First-principles data

## CsHg3Cd3GeAs3Se12 in R3
HSE results
calculated least direct gap: 2.47 eV